compound & symmetry & case & theory & remark & result \\
\hline
rhombohedral KCrS₂ & R3m & neutral v_S defect (site 2 of 2), 28-atom cell & HSE06 & doubtful & calculated largest eigenvalue gap in the neighborhood of the Fermi level 0.892 eV \\
monoclinic MgCd₂SeTe₂ & Cm & neutral Mg_Cd defect (site 3 of 4), 36-atom cell & TASK & - & calculated largest eigenvalue gap in the neighborhood of the Fermi level 2.522 eV; calculated energy gap between occupied and unoccupied states 2.522 eV \\